According to LDA, Hf4Zr3TiS16 (P-3m1) (remark: doubtful: it includes the strain energy of another functional's geometry) has a ΔH_mix relative to HfZrS4 (P-3m1) and HfTiS4 (P-3m1) of 2.125 meV atom⁻¹.